DFT results

When the silicon-chlorine pair (Si_Al–Cl_O) in alpha-aluminum(III) oxide (#167) (charge -1, spin 1/2, about C1 symmetry, nucleus: O with 1 Si at 1.87 Å and 3 Al at 1.88 to 1.95 Å, 1.87 Å from the atom with the most spin) is calculated with HSE, the atomic p spin population ρp (PAW sphere) is 0.025 electrons.